Computed values

PBEsol predicts that LiLaZn4Ge4 in P4mm (+3% uniaxial strain along [110]) has a mean transverse strain of -0.901 %. PBE gives ordered Ga$_{0.75}$Al$_{0.25}$N in P3m1 (under uniaxial strain of -1% in the [0001] direction) a mean transverse strain of 0.189 %.